DFT results

Compound & Space group & System & Theory & Remark & Result \\
\hline
HfSiO$_{4}$ (hafnium(IV) silicate) & I4$_{1}$/amd & defect pair of an oxygen vacancy defect and phosphorus at the silicon position, global-minimum configuration found for each charge state & DFT-r2SCAN & not checked against measurements & relaxation volume in charge state -3 with the Fermi level at the valence band maximum 9.0 Å³; ΔV$_{rel}$ (q = -3, E$_{F}$ = E$_{C}$) -3.0 Å³; formation energy shift per percent of tensile biaxial (001) strain, q = -3, at E$_{F}$ = E$_{V}$ -198 meV/%; dE_f/dε for uniaxial stress ∥ [100] (ε > 0 in tension, q = -3, E$_{F}$ = E$_{VBM}$, min. over orientations) -123 meV/%; formation energy change per unit tensile strain under [100] uniaxial stress, highest value over orientations, q = -3, E$_{F}$ at the valence band maximum -65 meV/% \\
Si (elemental silicon) & Fd-3m & Se_Si at the (111) CTB, in the q = 0 charge state & r2SCAN (VASP) & - & relaxation volume at a bulk-like site far from the fault plane 4.3 Å³ \\
alpha-aluminum(III) oxide & R-3c & copper at the aluminum position, global-minimum configuration found for each charge state & DFT-HSE06 & not checked against measurements & relaxation volume ΔV$_{rel}$ of the 0 charge state 2.2 Å³ \\
B4 zinc monoxide & - & arsenic at the oxygen position, global-minimum configuration found for each charge state & DFT-r2SCAN & not checked against measurements & relaxation volume in charge state -1 with the Fermi level at the valence band maximum 15.1 Å³; ΔV$_{rel}$ (q = -1, E$_{F}$ = E$_{C}$) 13.5 Å³; formation energy shift per percent of tensile biaxial (001) strain, q = -1, at E$_{F}$ = E$_{V}$ -131 meV/%; ∂E$_{form}$/∂ε for [100] uniaxial loading with free lateral relaxation, tensile strain positive, charge -1, Fermi energy at the VBM -34 meV/% \\
zinc blende gallium monoarsenide & F-43m & defect pair of an arsenic vacancy defect and nitrogen at the arsenic position, global-minimum configuration found for each charge state & DD-r2SCAN & - & relaxation volume in charge state +3 with the Fermi level at the valence band maximum -4.1 Å³; ΔV$_{rel}$ (q = +3, E$_{F}$ = E$_{C}$) 50.4 Å³; lowest (most negative or least positive) strain derivative of the formation energy among defect orientations, (001) biaxial tension, charge state +3, Fermi level at the valence band maximum -28 meV/%; upper bound over defect orientations of the formation energy change per unit tensile biaxial strain in the (001) plane, charge +3, Fermi level at VBM 47 meV/%; dE_f/dε for uniaxial stress ∥ [110] (ε > 0 in tension, q = +3, E$_{F}$ = E$_{VBM}$, min. over orientations) -41 meV/%; formation energy change per unit tensile strain under [110] uniaxial stress, highest value over orientations, q = +3, E$_{F}$ at the valence band maximum 27 meV/% \\
Al$_{3}$Sc (scandium trialuminide) & Pm-3m & phosphorus at the aluminum position & DFT-r2SCAN & - & Ω$_{rel}$ (supercell size: 216 sites) -3.2 Å³; nearest defect atom–Sc distance 2.77 Å; QTAIM charge of the P defect atom -1.66 e \\
InGaZnO4 & P2/m & Pt on Ga's site, with its cations ordered, in its lowest form at each charge & DD-r2SCAN & not checked against measurements & relaxation volume in charge state -1 with the Fermi level at the valence band maximum 7.5 Å³; ΔV$_{rel}$ (q = -1, E$_{F}$ = E$_{C}$) 3.8 Å³; formation energy shift per percent of tensile biaxial (001) strain, q = -1, at E$_{F}$ = E$_{V}$ -212 meV/%; ∂E$_{form}$/∂ε for [100] uniaxial loading with free lateral relaxation, tensile strain positive, charge -1, Fermi energy at the VBM 15 meV/% \\
baddeleyite-type hafnium(IV) oxide & - & copper at the hafnium position, global-minimum configuration found for each charge state & DFT-HSE06 & the spin is unsure; not checked against measurements & relaxation volume in charge state -1 with the Fermi level at the valence band maximum -2.1 Å³; ΔV$_{rel}$ (q = -1, E$_{F}$ = E$_{C}$) -2.2 Å³ \\
4H-carborundum & - & osmium at the silicon position, global-minimum configuration found for each charge state & DD-r2SCAN & not checked against measurements & relaxation volume ΔV$_{rel}$ of the 0 charge state 6.2 Å³; biaxial strain coefficient of the formation energy, (001) plane, tensile strain positive, charge state q = 0 -161 meV/%; strain derivative of the defect formation energy under uniaxial tension along [100], charge state 0 -64 meV/% \\
Cu (copper) & Fm-3m & defect pair of a vacancy and a substitutional titanium atom, in the energetically most favorable arrangement on its migration route & RPBE & a rival form or path lies close; the same calculation in PBEsol missed its lab check & trace of the relaxation volume tensor 0.3 Å³ \\
HfZrO$_{4}$ (hafnium zirconate) & Pc & defect pair of an oxygen interstitial and an oxygen interstitial, ordered phase of the alloy, minimum-energy defect configuration at each q & DD-r2SCAN & not checked against measurements & relaxation volume ΔV$_{rel}$ of the 0 charge state 11.9 Å³; biaxial strain coefficient of the formation energy, (001) plane, tensile strain positive, charge state q = 0 -102 meV/%; strain derivative of the defect formation energy under uniaxial tension along [100], charge state 0 -60 meV/% \\
wurtzite gallium mononitride & - & defect pair of a fluorine interstitial defect and a fluorine interstitial defect, global-minimum configuration found for each charge state & DFT-r2SCAN & not checked against measurements & relaxation volume in charge state -2 with the Fermi level at the valence band maximum 17.3 Å³; ΔV$_{rel}$ (q = -2, E$_{F}$ = E$_{C}$) 5.9 Å³; formation energy shift per percent of tensile biaxial (001) strain, q = -2, at E$_{F}$ = E$_{V}$ -162 meV/%; dE_f/dε for uniaxial stress ∥ [100] (ε > 0 in tension, q = -2, E$_{F}$ = E$_{VBM}$, min. over orientations) -61 meV/%; formation energy change per unit tensile strain under [100] uniaxial stress, highest value over orientations, q = -2, E$_{F}$ at the valence band maximum -42 meV/% \\